DFT results

crystal	case	method	remark	Arrhenius parameter E$_a$ of molecular desorption at 250 °C [eV]	lg(k$_{des}$/s⁻¹), molecular desorption, T = 150 °C	lg(k$_{des}$/s⁻¹), molecular desorption, T = 250 °C	lg(k$_{des}$/s⁻¹), molecular desorption, T = 350 °C
amorphous SiO2 with 4.1 OH per nm²	Mo(C6H6)2 adsorbed on a full inhibitor layer of (dimethylamino)trimethylsilane (bound by SiMe3(NMe2) + H* → SiC3H9* + C2H7N; 2.8 per nm²), less one molecule per cell,, 1.45 nm² cell	transition-state theory on ωB97M-V//r2SCAN+rVV10	not checked against measurements; a structure isn't fully relaxed; one patch of a glass that a learned potential made; the slab has a lower form; with estimated vibrations	0.69	8.2	9.8	10.9